Relaxed structures from a DFT study of Al(C2H5)3 adsorbed on Al-terminated θ-CuAl2(001) precovered with 2.2 hfac per nm²

They can include metastable forms and reference structures, such as a clean host or a free molecule. Learned potentials proposed many of the starting structures, and made any amorphous part.

A slab (Al81C26Cu30F24H19O8), relaxed in rev-vdW-DF2 with the first 60 atoms held:
188
Lattice="13.5152 0 0 0 13.5152 0 0 0 32.5" pbc="T T F"
Al 2.275 0.068 6
Al 5.474 0.428 6
Al 13.447 2.275 6
Al 3.131 2.635 6
Al 7.681 2.771 6
Al 10.88 3.131 6
Al 5.338 4.978 6
Al 8.537 5.338 6
Al 13.087 5.474 6
Al 2.771 5.834 6
Al 10.744 7.681 6
Al 0.428 8.041 6
Al 4.978 8.177 6
Al 8.177 8.537 6
Al 2.635 10.384 6
Al 5.834 10.744 6
Al 10.384 10.88 6
Al 0.068 11.24 6
Al 8.041 13.087 6
Al 11.24 13.447 6
Cu 0 0 7.218
Cu 9.461 1.352 7.218
Cu 5.406 2.703 7.218
Cu 1.352 4.055 7.218
Cu 10.812 5.406 7.218
Cu 6.758 6.758 7.218
Cu 2.703 8.109 7.218
Cu 12.164 9.461 7.218
Cu 8.109 10.812 7.218
Cu 4.055 12.164 7.218
Al 3.987 0.924 8.435
Al 7.186 1.284 8.435
Al 11.736 1.419 8.435
Al 1.419 1.779 8.435
Al 9.393 3.627 8.435
Al 12.591 3.987 8.435
Al 3.627 4.122 8.435
Al 6.826 4.482 8.435
Al 1.284 6.33 8.435
Al 4.482 6.69 8.435
Al 9.033 6.826 8.435
Al 12.232 7.186 8.435
Al 6.69 9.033 8.435
Al 9.889 9.393 8.435
Al 0.924 9.529 8.435
Al 4.122 9.889 8.435
Al 12.096 11.736 8.435
Al 1.779 12.096 8.435
Al 6.33 12.232 8.435
Al 9.529 12.591 8.435
Cu 0 0 9.653
Cu 9.461 1.352 9.653
Cu 5.406 2.703 9.653
Cu 1.352 4.055 9.653
Cu 10.812 5.406 9.653
Cu 6.758 6.758 9.653
Cu 2.703 8.109 9.653
Cu 12.164 9.461 9.653
Cu 8.109 10.812 9.653
Cu 4.055 12.164 9.653
Al 5.553 0.42 10.721
Al 10.949 3.116 10.749
Al 2.617 10.429 10.716
Al 0.105 11.259 10.725
Al 8.488 5.323 10.847
Al 13.101 5.493 10.799
Al 2.796 5.843 10.793
Al 10.703 7.72 10.771
Al 0.416 8.024 10.822
Al 11.236 13.383 10.829
Al 2.293 0.079 10.911
Al 0.015 2.268 10.875
Al 3.144 2.625 10.877
Al 7.67 2.759 10.911
Al 5.344 4.996 10.864
Al 4.98 8.179 10.891
Al 8.134 8.577 10.89
Al 5.842 10.715 10.851
Al 10.375 10.849 10.937
Al 8.112 13.074 10.87
Cu 5.416 2.749 12.118
Cu 10.766 5.435 12.104
Cu 2.674 8.168 12.063
Cu 12.211 9.486 12.091
Cu 4.101 12.204 12.11
Cu 0.07 0.046 12.157
Cu 9.463 1.342 12.16
Cu 1.389 4.043 12.168
Cu 6.745 6.836 12.174
Cu 8.156 10.827 12.187
Al 1.015 9.781 12.926
Al 11.774 1.579 12.985
Al 9.375 3.677 13.045
Al 9.142 7.052 13.03
Al 6.414 12.474 12.994
Al 4.155 0.947 13.117
Al 12.557 4.099 13.095
Al 3.669 4.359 13.134
Al 1.284 6.364 13.111
Al 12.253 7.197 13.101
Al 4.011 9.979 13.058
Al 12.259 11.757 13.057
Al 4.373 6.918 13.33
Al 7.222 1.455 13.428
Al 6.501 4.73 13.359
Al 6.935 9.114 13.445
Al 10.105 9.478 13.449
Al 1.901 12.214 13.394
Al 9.356 12.727 13.439
Al 1.191 1.975 13.48
O 2.708 1.188 14.309
O 7.942 4 14.268
O 5.24 9.339 14.312
O 10.893 11.99 14.305
O 5.234 4.539 14.712
O 8.358 12.802 14.946
O 0.223 2.078 15.009
C 4.812 8.091 15.018
O 7.779 8.608 14.956
C 2.339 13.457 15.044
C 7.643 2.764 15.058
C 10.563 10.754 15.077
F 10.026 2.814 15.233
F 2.755 9.297 15.329
F 12.962 10.639 15.278
F 4.717 13.406 15.292
C 5.398 3.678 15.757
H 12.48 4.665 15.821
C 7.183 7.762 15.815
C 1.169 0.087 15.939
C 0.266 1.083 15.907
C 6.449 2.862 15.925
H 12.036 6.389 15.857
C 5.868 7.487 15.862
C 3.65 8.446 15.942
C 11.77 10.409 15.947
C 8.476 11.876 15.92
C 3.521 13.105 15.936
C 8.849 2.649 15.977
F 9.12 6.413 15.951
C 9.426 10.933 16
F 3.061 3.596 16.055
F 11.498 0.536 16.213
F 3.529 11.793 16.235
F 2.96 7.333 16.29
F 11.756 9.106 16.303
F 6.222 11.283 16.273
C 12.537 5.585 16.438
H 0.09 5.856 16.5
F 8.928 1.478 16.61
H 5.516 6.759 16.593
C 4.252 3.748 16.726
C 8.174 7.068 16.712
H 1.067 12.827 16.702
C 12.591 1.057 16.834
H 6.446 2.194 16.789
H 9.363 10.206 16.808
F 8.897 3.626 16.908
C 7.313 11.851 16.88
F 3.573 0.267 17.1
F 4.015 9.066 17.084
F 11.871 11.134 17.084
F 12.213 2.337 17.202
F 4.186 4.962 17.334
F 6.931 13.094 17.266
F 7.611 6.156 17.525
F 8.864 7.944 17.485
F 4.317 2.814 17.683
H 10.825 5.176 17.706
H 1.386 3.383 17.849
C 11.904 5.375 17.816
F 12.793 0.358 17.959
F 7.562 11.129 17.99
H 11.962 6.322 18.388
C 1.123 3.614 18.897
Al 12.693 3.952 18.959
H 1.658 4.56 19.109
H 9.953 2.216 19.194
H 1.174 1.531 19.595
H 2.731 2.362 19.751
C 1.64 2.502 19.825
H 9.601 3.849 19.773
C 10.095 2.903 20.043
C 11.586 3.106 20.359
H 12.048 2.14 20.634
H 9.539 2.478 20.895
H 1.413 2.717 20.881
H 11.687 3.727 21.271

A slab (Al81C26Cu30F24H19O8), relaxed in rev-vdW-DF2 with the first 60 atoms held:
188
Lattice="13.5152 0 0 0 13.5152 0 0 0 32.5" pbc="T T F"
Al 2.275 0.068 6
Al 5.474 0.428 6
Al 13.447 2.275 6
Al 3.131 2.635 6
Al 7.681 2.771 6
Al 10.88 3.131 6
Al 5.338 4.978 6
Al 8.537 5.338 6
Al 13.087 5.474 6
Al 2.771 5.834 6
Al 10.744 7.681 6
Al 0.428 8.041 6
Al 4.978 8.177 6
Al 8.177 8.537 6
Al 2.635 10.384 6
Al 5.834 10.744 6
Al 10.384 10.88 6
Al 0.068 11.24 6
Al 8.041 13.087 6
Al 11.24 13.447 6
Cu 0 0 7.218
Cu 9.461 1.352 7.218
Cu 5.406 2.703 7.218
Cu 1.352 4.055 7.218
Cu 10.812 5.406 7.218
Cu 6.758 6.758 7.218
Cu 2.703 8.109 7.218
Cu 12.164 9.461 7.218
Cu 8.109 10.812 7.218
Cu 4.055 12.164 7.218
Al 3.987 0.924 8.435
Al 7.186 1.284 8.435
Al 11.736 1.419 8.435
Al 1.419 1.779 8.435
Al 9.393 3.627 8.435
Al 12.591 3.987 8.435
Al 3.627 4.122 8.435
Al 6.826 4.482 8.435
Al 1.284 6.33 8.435
Al 4.482 6.69 8.435
Al 9.033 6.826 8.435
Al 12.232 7.186 8.435
Al 6.69 9.033 8.435
Al 9.889 9.393 8.435
Al 0.924 9.529 8.435
Al 4.122 9.889 8.435
Al 12.096 11.736 8.435
Al 1.779 12.096 8.435
Al 6.33 12.232 8.435
Al 9.529 12.591 8.435
Cu 0 0 9.653
Cu 9.461 1.352 9.653
Cu 5.406 2.703 9.653
Cu 1.352 4.055 9.653
Cu 10.812 5.406 9.653
Cu 6.758 6.758 9.653
Cu 2.703 8.109 9.653
Cu 12.164 9.461 9.653
Cu 8.109 10.812 9.653
Cu 4.055 12.164 9.653
Al 5.512 0.446 10.726
Al 10.959 3.128 10.722
Al 8.024 13.129 10.717
Al 3.128 2.572 10.826
Al 2.832 5.818 10.751
Al 0.377 8.024 10.844
Al 4.987 8.204 10.793
Al 8.204 8.549 10.78
Al 2.592 10.425 10.768
Al 5.824 10.73 10.826
Al 11.248 13.408 10.847
Al 2.269 0.039 10.935
Al 0.004 2.265 10.867
Al 7.702 2.775 10.912
Al 5.406 4.968 10.865
Al 8.548 5.316 10.863
Al 13.072 5.459 10.915
Al 10.77 7.701 10.876
Al 10.384 10.867 10.909
Al 0.019 11.277 10.893
Cu 9.517 1.39 12.106
Cu 5.481 2.739 12.148
Cu 6.764 6.744 12.14
Cu 2.652 8.138 12.096
Cu 8.083 10.853 12.08
Cu 4.105 12.196 12.09
Cu 0.053 0.018 12.184
Cu 1.359 4.048 12.158
Cu 10.822 5.482 12.151
Cu 12.151 9.527 12.19
Al 6.429 12.482 12.929
Al 11.83 1.669 12.986
Al 3.674 4.268 12.997
Al 1.271 6.382 13.044
Al 9.02 7.088 13.046
Al 1.034 9.754 13.026
Al 9.442 12.673 13.041
Al 4.159 0.947 13.065
Al 9.587 3.649 13.123
Al 4.439 6.794 13.078
Al 6.655 9.055 13.124
Al 4.118 9.911 13.1
Al 7.325 1.397 13.394
Al 1.248 1.922 13.435
Al 12.641 4.172 13.45
Al 6.618 4.662 13.44
Al 11.884 7.448 13.447
Al 9.783 9.607 13.384
Al 12.365 11.818 13.45
Al 2.002 12.186 13.453
O 2.783 1.188 14.298
O 8.126 3.895 14.292
O 13.383 6.703 14.278
O 10.672 12.057 14.307
O 0.248 1.999 14.942
O 5.612 4.737 14.945
O 10.793 7.385 14.911
C 7.765 2.651 15.034
C 10.243 10.828 15.04
O 13.215 11.326 14.963
C 13.1 5.47 15.078
C 2.457 13.472 15.076
F 1.97 5.51 15.214
F 10.143 2.603 15.273
F 8.184 12.036 15.34
F 4.857 13.392 15.269
H 3.885 8.839 15.491
H 6.377 8.739 15.832
C 12.614 10.502 15.841
C 0.371 1.079 15.92
C 8.947 2.329 15.934
C 6.594 2.794 15.929
C 5.676 3.773 15.877
C 10.92 6.45 15.873
H 5.784 7.055 15.852
C 11.298 10.239 15.897
C 3.669 13.136 15.942
C 1.324 0.138 16.002
C 0.805 5.353 15.979
C 11.921 5.558 15.967
F 1.031 9.147 16.014
C 9.094 11.211 15.964
F 3.397 3.26 16.202
F 8.588 6.145 16.157
F 11.635 0.483 16.281
F 8.955 1.034 16.287
F 3.679 11.827 16.279
C 5.741 8.017 16.391
F 8.418 10.101 16.351
C 4.302 8.537 16.481
F 0.882 4.186 16.615
H 10.943 9.524 16.638
H 6.511 2.042 16.716
C 4.502 3.784 16.825
H 11.895 4.819 16.77
C 9.754 6.435 16.823
C 0.082 9.815 16.753
H 1.264 12.931 16.815
C 12.727 1.055 16.883
F 0.878 6.334 16.907
H 3.615 7.77 16.873
F 3.764 0.329 17.086
F 9.009 3.058 17.067
H 4.212 9.429 17.122
F 9.467 11.863 17.084
F 4.169 5.041 17.203
F 12.344 2.299 17.267
F 9.54 7.666 17.391
F 0.771 10.7 17.523
F 13.023 8.918 17.575
F 9.893 5.553 17.821
F 4.712 3.053 17.936
F 12.979 0.338 17.995
Al 6.554 7.862 18.209
H 7.095 5.358 18.334
H 6.632 10.403 18.501
C 6.741 6.098 19.074
H 9.035 9.759 19.109
C 6.844 9.558 19.181
H 5.703 5.781 19.299
C 8.219 9.756 19.848
H 6.058 9.615 19.96
H 8.636 6.289 20.17
C 7.585 6.024 20.357
H 8.28 10.711 20.394
H 8.441 8.955 20.568
H 7.579 5.015 20.798
H 7.212 6.716 21.127

A slab (Al81C26Cu30F24H19O8), relaxed in rev-vdW-DF2 with the first 60 atoms held:
188
Lattice="13.5152 0 0 0 13.5152 0 0 0 32.5" pbc="T T F"
Al 2.275 0.068 6
Al 5.474 0.428 6
Al 13.447 2.275 6
Al 3.131 2.635 6
Al 7.681 2.771 6
Al 10.88 3.131 6
Al 5.338 4.978 6
Al 8.537 5.338 6
Al 13.087 5.474 6
Al 2.771 5.834 6
Al 10.744 7.681 6
Al 0.428 8.041 6
Al 4.978 8.177 6
Al 8.177 8.537 6
Al 2.635 10.384 6
Al 5.834 10.744 6
Al 10.384 10.88 6
Al 0.068 11.24 6
Al 8.041 13.087 6
Al 11.24 13.447 6
Cu 0 0 7.218
Cu 9.461 1.352 7.218
Cu 5.406 2.703 7.218
Cu 1.352 4.055 7.218
Cu 10.812 5.406 7.218
Cu 6.758 6.758 7.218
Cu 2.703 8.109 7.218
Cu 12.164 9.461 7.218
Cu 8.109 10.812 7.218
Cu 4.055 12.164 7.218
Al 3.987 0.924 8.435
Al 7.186 1.284 8.435
Al 11.736 1.419 8.435
Al 1.419 1.779 8.435
Al 9.393 3.627 8.435
Al 12.591 3.987 8.435
Al 3.627 4.122 8.435
Al 6.826 4.482 8.435
Al 1.284 6.33 8.435
Al 4.482 6.69 8.435
Al 9.033 6.826 8.435
Al 12.232 7.186 8.435
Al 6.69 9.033 8.435
Al 9.889 9.393 8.435
Al 0.924 9.529 8.435
Al 4.122 9.889 8.435
Al 12.096 11.736 8.435
Al 1.779 12.096 8.435
Al 6.33 12.232 8.435
Al 9.529 12.591 8.435
Cu 0 0 9.653
Cu 9.461 1.352 9.653
Cu 5.406 2.703 9.653
Cu 1.352 4.055 9.653
Cu 10.812 5.406 9.653
Cu 6.758 6.758 9.653
Cu 2.703 8.109 9.653
Cu 12.164 9.461 9.653
Cu 8.109 10.812 9.653
Cu 4.055 12.164 9.653
Al 5.512 0.447 10.727
Al 10.96 3.128 10.721
Al 8.024 13.129 10.716
Al 3.127 2.573 10.825
Al 2.83 5.818 10.752
Al 0.377 8.023 10.845
Al 4.986 8.204 10.793
Al 8.203 8.55 10.78
Al 2.592 10.425 10.767
Al 5.824 10.731 10.827
Al 11.249 13.409 10.847
Al 2.269 0.04 10.934
Al 0.003 2.265 10.867
Al 7.702 2.775 10.912
Al 5.406 4.968 10.865
Al 8.547 5.317 10.863
Al 13.072 5.459 10.915
Al 10.77 7.701 10.876
Al 10.384 10.867 10.908
Al 0.019 11.277 10.892
Cu 9.516 1.391 12.106
Cu 5.482 2.741 12.15
Cu 6.763 6.746 12.14
Cu 2.651 8.137 12.096
Cu 8.082 10.854 12.08
Cu 4.105 12.198 12.09
Cu 0.053 0.018 12.184
Cu 1.357 4.048 12.159
Cu 10.821 5.483 12.15
Cu 12.152 9.527 12.189
Al 6.429 12.485 12.929
Al 11.829 1.669 12.986
Al 3.672 4.267 12.997
Al 1.269 6.382 13.047
Al 9.019 7.089 13.045
Al 1.035 9.756 13.026
Al 9.443 12.674 13.04
Al 4.155 0.95 13.063
Al 9.587 3.65 13.122
Al 4.438 6.793 13.078
Al 6.649 9.058 13.121
Al 4.113 9.914 13.1
Al 7.326 1.4 13.396
Al 1.244 1.923 13.437
Al 12.637 4.173 13.449
Al 6.62 4.665 13.442
Al 11.881 7.449 13.448
Al 9.783 9.608 13.383
Al 12.366 11.817 13.449
Al 2.003 12.188 13.453
O 2.78 1.192 14.299
O 8.129 3.897 14.293
O 13.378 6.703 14.28
O 10.674 12.058 14.306
O 0.241 1.994 14.942
O 10.79 7.386 14.913
C 7.766 2.654 15.036
O 5.622 4.749 14.951
C 10.245 10.829 15.038
O 13.216 11.325 14.962
C 13.093 5.47 15.079
C 2.457 13.475 15.077
F 1.964 5.508 15.214
F 10.145 2.597 15.274
F 8.187 12.04 15.337
F 4.857 13.401 15.267
H 3.851 8.837 15.469
H 5.774 7.075 15.849
H 6.338 8.77 15.823
C 12.615 10.502 15.84
C 0.368 1.075 15.922
C 8.948 2.333 15.937
C 6.597 2.801 15.933
C 5.683 3.783 15.882
C 10.916 6.453 15.877
C 11.298 10.24 15.895
C 3.671 13.142 15.942
C 1.324 0.138 16.003
C 0.799 5.35 15.979
C 11.915 5.56 15.97
F 1.025 9.138 16.009
C 9.095 11.211 15.96
F 3.403 3.275 16.212
F 8.582 6.163 16.169
F 11.633 0.477 16.288
F 8.951 1.038 16.297
F 8.415 10.101 16.341
F 3.685 11.834 16.28
C 5.712 8.04 16.381
C 4.264 8.536 16.461
F 0.876 4.181 16.612
H 10.942 9.526 16.637
H 6.512 2.048 16.718
C 4.511 3.797 16.832
H 11.89 4.822 16.774
C 9.752 6.446 16.83
H 3.586 7.756 16.843
C 0.081 9.812 16.751
H 1.268 12.931 16.817
C 12.725 1.05 16.887
F 0.874 6.328 16.909
F 3.765 0.338 17.084
F 9.014 3.067 17.066
H 4.152 9.422 17.107
F 9.465 11.86 17.083
F 4.181 5.056 17.21
F 12.342 2.295 17.27
F 9.549 7.679 17.398
F 0.776 10.694 17.518
F 13.02 8.918 17.575
F 9.888 5.564 17.828
F 4.722 3.067 17.944
F 12.981 0.335 18
Al 6.518 7.919 18.204
H 7.096 5.427 18.371
H 6.584 10.464 18.431
C 6.732 6.174 19.099
C 6.785 9.641 19.14
H 8.978 9.829 19.105
H 5.701 5.843 19.334
C 8.147 9.86 19.826
H 5.984 9.718 19.901
H 8.629 6.419 20.183
H 8.201 10.837 20.334
C 7.583 6.137 20.379
H 8.35 9.088 20.582
H 7.598 5.136 20.838
H 7.2 6.835 21.139

A slab (Al81C26Cu30F24H19O8), relaxed in rev-vdW-DF2 with the first 60 atoms held:
188
Lattice="13.5152 0 0 0 13.5152 0 0 0 32.5" pbc="T T F"
Al 2.275 0.068 6
Al 5.474 0.428 6
Al 13.447 2.275 6
Al 3.131 2.635 6
Al 7.681 2.771 6
Al 10.88 3.131 6
Al 5.338 4.978 6
Al 8.537 5.338 6
Al 13.087 5.474 6
Al 2.771 5.834 6
Al 10.744 7.681 6
Al 0.428 8.041 6
Al 4.978 8.177 6
Al 8.177 8.537 6
Al 2.635 10.384 6
Al 5.834 10.744 6
Al 10.384 10.88 6
Al 0.068 11.24 6
Al 8.041 13.087 6
Al 11.24 13.447 6
Cu 0 0 7.218
Cu 9.461 1.352 7.218
Cu 5.406 2.703 7.218
Cu 1.352 4.055 7.218
Cu 10.812 5.406 7.218
Cu 6.758 6.758 7.218
Cu 2.703 8.109 7.218
Cu 12.164 9.461 7.218
Cu 8.109 10.812 7.218
Cu 4.055 12.164 7.218
Al 3.987 0.924 8.435
Al 7.186 1.284 8.435
Al 11.736 1.419 8.435
Al 1.419 1.779 8.435
Al 9.393 3.627 8.435
Al 12.591 3.987 8.435
Al 3.627 4.122 8.435
Al 6.826 4.482 8.435
Al 1.284 6.33 8.435
Al 4.482 6.69 8.435
Al 9.033 6.826 8.435
Al 12.232 7.186 8.435
Al 6.69 9.033 8.435
Al 9.889 9.393 8.435
Al 0.924 9.529 8.435
Al 4.122 9.889 8.435
Al 12.096 11.736 8.435
Al 1.779 12.096 8.435
Al 6.33 12.232 8.435
Al 9.529 12.591 8.435
Cu 0 0 9.653
Cu 9.461 1.352 9.653
Cu 5.406 2.703 9.653
Cu 1.352 4.055 9.653
Cu 10.812 5.406 9.653
Cu 6.758 6.758 9.653
Cu 2.703 8.109 9.653
Cu 12.164 9.461 9.653
Cu 8.109 10.812 9.653
Cu 4.055 12.164 9.653
Al 5.547 0.428 10.729
Al 10.947 3.114 10.74
Al 2.619 10.428 10.716
Al 0.106 11.259 10.725
Al 8.489 5.32 10.849
Al 13.096 5.498 10.794
Al 2.801 5.845 10.777
Al 10.7 7.722 10.77
Al 0.418 8.027 10.824
Al 11.236 13.379 10.825
Al 2.292 0.075 10.913
Al 0.008 2.264 10.867
Al 3.14 2.617 10.864
Al 7.667 2.755 10.916
Al 5.362 4.998 10.874
Al 4.979 8.172 10.907
Al 8.129 8.576 10.892
Al 5.839 10.712 10.852
Al 10.376 10.847 10.938
Al 8.105 13.077 10.865
Cu 5.415 2.773 12.148
Cu 1.358 4.043 12.148
Cu 10.762 5.441 12.098
Cu 2.682 8.16 12.073
Cu 12.213 9.487 12.092
Cu 4.101 12.21 12.113
Cu 0.07 0.047 12.158
Cu 9.465 1.335 12.15
Cu 6.744 6.83 12.181
Cu 8.158 10.83 12.183
Al 1.021 9.784 12.926
Al 11.771 1.575 12.978
Al 9.41 3.66 13.044
Al 9.137 7.051 13.033
Al 6.416 12.477 12.991
Al 4.152 0.959 13.128
Al 12.543 4.1 13.086
Al 3.624 4.383 13.053
Al 1.264 6.366 13.096
Al 12.237 7.202 13.105
Al 4.009 9.982 13.06
Al 12.27 11.754 13.062
Al 7.234 1.457 13.442
Al 6.522 4.738 13.411
Al 4.38 6.903 13.378
Al 6.931 9.12 13.439
Al 1.904 12.222 13.4
Al 9.364 12.724 13.431
Al 1.176 1.986 13.482
Al 10.104 9.479 13.452
O 2.694 1.206 14.306
O 8 3.982 14.262
O 5.244 9.354 14.312
O 10.9 11.991 14.303
O 5.428 4.706 14.866
O 7.793 8.632 14.945
O 8.369 12.813 14.939
O 0.202 2.079 15.009
C 4.823 8.118 15.04
C 2.336 13.476 15.046
C 7.694 2.752 15.061
C 10.566 10.758 15.078
F 10.079 2.771 15.225
F 2.767 9.329 15.333
F 12.964 10.644 15.279
F 4.715 13.439 15.279
C 5.525 3.771 15.833
H 12.48 4.667 15.771
H 12.042 6.394 15.793
C 7.2 7.803 15.825
C 1.167 0.099 15.944
C 0.257 1.089 15.913
C 6.506 2.861 15.938
F 9.122 6.433 15.936
C 5.885 7.538 15.894
C 11.771 10.409 15.948
C 8.482 11.89 15.916
C 3.522 13.146 15.94
C 8.902 2.634 15.976
C 3.659 8.481 15.958
C 9.429 10.945 16
F 3.182 3.652 16.08
F 11.501 0.509 16.235
F 2.966 7.373 16.312
F 11.76 9.104 16.295
F 6.223 11.309 16.25
F 3.539 11.842 16.266
C 12.549 5.595 16.376
H 0.104 5.863 16.418
F 8.967 1.474 16.629
H 5.539 6.821 16.636
H 6.459 2.126 16.744
C 8.197 7.103 16.712
H 1.075 12.842 16.711
C 12.588 1.054 16.846
C 4.356 3.813 16.78
H 9.362 10.22 16.81
F 8.968 3.626 16.89
C 7.314 11.868 16.869
F 3.58 0.335 17.086
F 4.019 9.111 17.096
F 11.872 11.126 17.088
F 12.192 2.33 17.209
F 6.936 13.111 17.259
F 4.259 5.016 17.404
F 7.638 6.202 17.537
F 8.914 7.973 17.469
F 4.41 2.864 17.724
H 10.855 5.211 17.674
H 1.395 3.344 17.781
C 11.938 5.404 17.765
F 12.807 0.365 17.975
F 7.551 11.139 17.976
H 12.011 6.357 18.326
C 1.15 3.609 18.827
Al 12.73 3.989 18.917
H 1.708 4.547 19.006
H 9.932 2.368 19.25
H 1.159 1.547 19.588
H 2.741 2.337 19.684
C 1.657 2.511 19.778
H 9.662 4.026 19.802
C 10.123 3.065 20.081
C 11.628 3.211 20.359
H 12.056 2.233 20.643
H 1.459 2.764 20.831
H 9.57 2.683 20.954
H 11.776 3.846 21.254

A slab (Al81C26Cu30F24H19O8), relaxed in rev-vdW-DF2 with the first 60 atoms held:
188
Lattice="13.5152 0 0 0 13.5152 0 0 0 32.5" pbc="T T F"
Al 2.275 0.068 6
Al 5.474 0.428 6
Al 13.447 2.275 6
Al 3.131 2.635 6
Al 7.681 2.771 6
Al 10.88 3.131 6
Al 5.338 4.978 6
Al 8.537 5.338 6
Al 13.087 5.474 6
Al 2.771 5.834 6
Al 10.744 7.681 6
Al 0.428 8.041 6
Al 4.978 8.177 6
Al 8.177 8.537 6
Al 2.635 10.384 6
Al 5.834 10.744 6
Al 10.384 10.88 6
Al 0.068 11.24 6
Al 8.041 13.087 6
Al 11.24 13.447 6
Cu 0 0 7.218
Cu 9.461 1.352 7.218
Cu 5.406 2.703 7.218
Cu 1.352 4.055 7.218
Cu 10.812 5.406 7.218
Cu 6.758 6.758 7.218
Cu 2.703 8.109 7.218
Cu 12.164 9.461 7.218
Cu 8.109 10.812 7.218
Cu 4.055 12.164 7.218
Al 3.987 0.924 8.435
Al 7.186 1.284 8.435
Al 11.736 1.419 8.435
Al 1.419 1.779 8.435
Al 9.393 3.627 8.435
Al 12.591 3.987 8.435
Al 3.627 4.122 8.435
Al 6.826 4.482 8.435
Al 1.284 6.33 8.435
Al 4.482 6.69 8.435
Al 9.033 6.826 8.435
Al 12.232 7.186 8.435
Al 6.69 9.033 8.435
Al 9.889 9.393 8.435
Al 0.924 9.529 8.435
Al 4.122 9.889 8.435
Al 12.096 11.736 8.435
Al 1.779 12.096 8.435
Al 6.33 12.232 8.435
Al 9.529 12.591 8.435
Cu 0 0 9.653
Cu 9.461 1.352 9.653
Cu 5.406 2.703 9.653
Cu 1.352 4.055 9.653
Cu 10.812 5.406 9.653
Cu 6.758 6.758 9.653
Cu 2.703 8.109 9.653
Cu 12.164 9.461 9.653
Cu 8.109 10.812 9.653
Cu 4.055 12.164 9.653
Al 5.493 0.44 10.738
Al 5.303 5.03 10.724
Al 8.244 8.527 10.732
Al 0.138 11.204 10.734
Al 13.436 2.288 10.775
Al 13.119 5.502 10.753
Al 10.782 7.684 10.83
Al 0.457 8.02 10.792
Al 8.015 13.086 10.841
Al 2.274 0.143 10.887
Al 3.142 2.656 10.869
Al 7.678 2.811 10.891
Al 10.858 3.143 10.869
Al 8.539 5.326 10.859
Al 2.789 5.83 10.909
Al 4.99 8.163 10.915
Al 2.725 10.356 10.908
Al 5.817 10.74 10.882
Al 10.358 10.864 10.903
Al 11.181 13.436 10.867
Cu 5.398 2.829 12.039
Cu 9.352 1.38 12.132
Cu 1.399 4.02 12.052
Cu 6.833 6.788 12.102
Cu 12.147 9.447 12.139
Cu 8.1 10.857 12.11
Cu 13.41 0.067 12.162
Cu 10.824 5.428 12.157
Cu 2.785 8.064 12.216
Cu 4.025 12.226 12.192
Al 9.164 7.056 13.019
Al 12.028 11.76 13.017
Al 1.61 12.032 12.996
Al 12.741 4.243 13.142
Al 12.543 7.114 13.056
Al 6.824 9.058 13.051
Al 0.933 9.515 13.064
Al 6.333 12.491 13.143
Al 4.224 1.021 13.168
Al 11.591 1.718 13.181
Al 6.522 4.638 13.185
Al 7.04 1.549 13.346
Al 9.462 3.711 13.271
Al 9.177 12.797 13.349
Al 0.736 2.011 13.414
Al 3.546 3.952 13.4
Al 1.565 6.153 13.406
Al 4.665 6.751 13.402
Al 9.919 9.519 13.401
Al 3.917 10.084 13.458
O 7.912 3.966 14.335
O 5.444 9.291 14.28
O 10.615 12.068 14.286
O 3.348 2.244 14.354
O 10.496 2.814 14.586
O 7.888 12.626 14.7
O 2.586 4.998 14.754
C 2.06 2.007 15.033
C 5.072 8.059 15.043
O 3.05 10.297 15.016
C 10.286 10.826 15.041
C 7.511 2.713 15.052
F 2.749 13.23 15.148
F 7.465 7.991 15.271
F 12.658 10.896 15.281
F 5.488 3.942 15.483
C 9.908 2.163 15.636
H 10 5.054 15.589
F 11.797 0.759 15.812
C 1.952 4.412 15.824
C 8.054 11.771 15.75
C 2.202 0.75 15.88
C 8.588 2.094 15.852
C 6.273 7.723 15.928
C 11.493 10.549 15.925
C 9.101 10.946 15.915
C 1.687 3.103 15.957
C 6.412 3.08 16.042
H 9.478 6.708 15.954
C 3.952 8.3 15.983
C 3.128 9.364 15.974
H 12.014 6.433 16.212
F 11.582 9.217 16.228
F 5.719 11.734 16.15
F 1.005 0.327 16.337
F 6.292 6.418 16.269
C 9.937 5.807 16.393
C 10.914 1.525 16.549
F 5.742 1.987 16.453
F 1.126 6.538 16.452
H 8.254 1.511 16.712
F 0.855 9.341 16.669
H 3.88 7.6 16.814
H 9.094 10.302 16.798
C 6.939 11.882 16.757
F 3.019 0.903 16.945
H 1.148 2.806 16.859
C 1.653 5.378 16.94
C 11.306 6.114 17.005
H 9.219 5.421 17.134
F 6.348 8.431 17.075
C 2.136 9.594 17.089
F 11.514 11.214 17.098
F 11.679 2.445 17.19
F 6.86 3.72 17.15
F 6.922 13.116 17.334
H 11.752 5.195 17.424
F 10.361 0.723 17.472
F 2.154 10.883 17.502
F 2.794 5.718 17.603
F 7.026 10.978 17.743
F 0.795 4.882 17.85
H 8.946 8.448 17.758
F 2.362 8.809 18.163
Al 11.27 7.547 18.376
C 9.52 8.414 18.701
H 0.231 7.613 19.034
H 9.649 9.462 19.027
H 13.083 10.078 19.22
H 8.494 6.61 19.445
C 12.815 7.92 19.538
C 8.681 7.653 19.75
H 7.694 8.117 19.912
C 12.936 9.367 20.048
H 12.727 7.233 20.403
H 12.03 9.687 20.585
H 9.184 7.618 20.729
H 0.271 9.498 20.737
